crystal; symmetry; system; method; unit-cell parameter a [Å]; unit-cell parameter b [Å]; lattice parameter c [Å]; avg. dopant–NN distance (6 neighbors) [Å]; ΔV/V (per-atom volumes) [%]
Ba₂Ag₅BiS₆; C2/m; sulfur-site arsenic (next to 3 Ag, 2 Ba and 1 Bi), 16.7% As substitution; r2SCAN; 14.19; 4.156; 11.45; 2.886; 1.355